Simulation summary

AgBSe2 [I-42d], (110) face, 4.0-Å-thick slab by hybrid DFT (HSE06) -> average nearest-neighbor distance 2.101 Å, slab thickness d between the centres of the outermost atoms 3.429 Å, min. internuclear distance 1.925 Å
Bi2Pt2HfMg [I-42d], (110) face, 9.1-Å-thick slab by DFT-PBEsol -> average nearest-neighbor distance 2.692 Å, slab thickness d between the centres of the outermost atoms 7.350 Å, min. internuclear distance 2.561 Å
GaZn2Sc3 [P4/mmm], (110) face, 4.7-Å-thick slab by DFT (r2SCAN) -> average nearest-neighbor distance 2.773 Å, slab thickness d between the centres of the outermost atoms 2.717 Å, min. internuclear distance 2.737 Å
Ag4CuAl3 [P2/m], (110) surface, 9.8 Å film by DFT (r2SCAN) -> average nearest-neighbor distance 2.656 Å, slab thickness d between the centres of the outermost atoms 8.546 Å, min. internuclear distance 2.613 Å
AgPtLa2Mg4 [Amm2], (010) face, 6.6-Å-thick slab by DFT (r2SCAN) -> average nearest-neighbor distance 2.798 Å, slab thickness d between the centres of the outermost atoms 4.485 Å, min. internuclear distance 2.660 Å
stannite CuZn2InS4 [I-42m], (100) surface, 5.4 Å film by DFT (r2SCAN) -> average nearest-neighbor distance 2.277 Å, slab thickness d between the centres of the outermost atoms 5.032 Å, min. internuclear distance 2.173 Å
Hg2ZnSe3 [P3m1], (11-20) surface, 10.5 Å film by DFT (r2SCAN) -> average nearest-neighbor distance 2.525 Å, slab thickness d between the centres of the outermost atoms 9.167 Å, min. internuclear distance 2.393 Å
Ca3WN3 [P63/m], (0001) surface, 5.0 Å film by DFT-PBEsol -> average nearest-neighbor distance 2.059 Å, slab thickness d between the centres of the outermost atoms 2.547 Å, min. internuclear distance 1.852 Å